Q: What does r2SCAN give for GaMoIr₂ (P4/mmm, No. 123)?
A: The zz component of the Ir electric-field-gradient tensor in its principal axis system is 12.7 ×10²¹ V/m², the asymmetry parameter η of the Ir EFG tensor is 0.00, the magnitude of the Ir quadrupole coupling constant is 251 MHz and the highest nuclear quadrupole resonance frequency of iridium is 126 MHz.